MoTe2 (P21/m, monoclinic) was studied in r²SCAN+D4, where its shear modulus equals 16 GPa and its Young's modulus equals 43 GPa.
Cu2ZnSiTe2S2 (C2, monoclinic) was studied in HSE06 with spin-orbit coupling, where its excess of the least direct gap over the band gap by HSE06 with spin-orbit coupling equals 0.01 eV and its narrowing of HSE06's band gap by spin-orbit coupling equals 0.13 eV.